Task: estimate the PBEsol on r2SCAN geometries result for the point defect Ni(C) in tantalum carbide (TaC) (Fm-3m, No. 225) (remark: not checked against measurements).
Answer: solution energy (against bulk Ni and diamond) 2.29 eV